Computed values

Within HSE06, the (100) face of Co₂Ge₂Zr (I4/mmm, tetragonal) (film thickness 3.8 Å) is found to have an electron work function of 4.23 eV.

Within vdW-DF-C09, GaNiV (P6̄m2, hexagonal) is found to have a DOS near EF (about ±0.4 eV) of 0.992 states/eV per atom.